When Mo2InKO8 in R-3 is calculated with r²SCAN, the crystal density is 4.13 g/cm^3, the E_hull (compound itself excluded from the hull) is 28 meV/atom and the cohesion energy is 5.21 eV/atom.
When AlZrOs2 in Fm-3m is calculated with PBE, the crystal density is 13.08 g/cm^3, the E_hull (compound itself excluded from the hull) is 73 meV/atom, the cohesion energy is 7.02 eV/atom and the D(EF) is 0.86 per eV per atom.
When BeKSb in P-6m2 is calculated with r²SCAN, the crystal density is 3.39 g/cm^3, the E_hull (compound itself excluded from the hull) is 28 meV/atom and the cohesion energy is 2.76 eV/atom.
We ran r2SCAN+rVV10 on Tl2IBr in R-3m and found that its crystal density is 6.58 g/cm^3, its E_hull (compound itself excluded from the hull) is 28 meV/atom and its cohesion energy is 2.72 eV/atom.
When Al3NiLi2 in P3m1 is calculated with PBE, the crystal density is 3.06 g/cm^3, the E_hull (compound itself excluded from the hull) is 115 meV/atom, the cohesion energy is 3.31 eV/atom and the D(EF) is 0.23 per eV per atom.
We ran r²SCAN on CsSbO2 in Pbcm and found that its crystal density is 4.75 g/cm^3, its E_hull (compound itself excluded from the hull) is 14 meV/atom and its cohesion energy is 3.85 eV/atom.
When NbZrI4 in Cm is calculated with PBE+D3, the crystal density is 6.41 g/cm^3 and the D(EF) is 0.14 per eV per atom.
We ran r²SCAN on Rh2Ru2Li in R3m and found that its crystal density is 10.17 g/cm^3, its cohesion energy is 5.06 eV/atom and its D(EF) is 0.756 per eV per atom.